Calculated properties

AlBNP (space group Pmc2<sub>1</sub>, no. 26), +2% biaxial strain in the (001) plane | HSE12s | calculated minimum direct energy gap 1.560 eV
MnPbO<sub>3</sub> (space group R-3, no. 148) | mBEEF | calculated minimum direct energy gap 2.435 eV
AlVO<sub>4</sub> (space group F-43m, no. 216) | hybrid DFT (HSE06) | calculated minimum direct energy gap 5.303 eV
CaHAs (space group Pnma, no. 62) | DD-r²SCANH | calculated minimum direct energy gap 1.599 eV
Li<sub>3</sub>CuCl<sub>4</sub> (space group I-42m, no. 121) | SOGGA11-X | calculated minimum direct energy gap 6.907 eV
Ca<sub>2</sub>CdZnTe<sub>4</sub> (space group I-4, no. 82) | hybrid DFT (HSE06) | calculated minimum direct energy gap 2.811 eV
rock salt SnTe, +3% uniaxial strain along [110], other dimensions held | BLYP | calculated minimum direct energy gap 0.418 eV; vs measured: unstrained SnTe (Fm-3m): band gap = 0.18 eV
CsCdP (space group P4/nmm, no. 129) | LDA (VWN) | calculated minimum direct energy gap 0.305 eV
NaRb<sub>2</sub>TlF<sub>6</sub> (space group R-3, no. 148) | vdW-DF3-opt1 | calculated minimum direct energy gap 3.673 eV
Al1 F6 Rb1 Sn1 (space group P1) | RS-DDH | calculated minimum direct energy gap 8.185 eV
FrYSe<sub>2</sub> (space group R-3m, no. 166), +1.6% uniaxial strain along [11-20], other dimensions held | ωB97X | calculated minimum direct energy gap 7.086 eV
ZnInGaS<sub>4</sub> (space group I-4, no. 82) | BEEF-vdW | calculated minimum direct energy gap 1.720 eV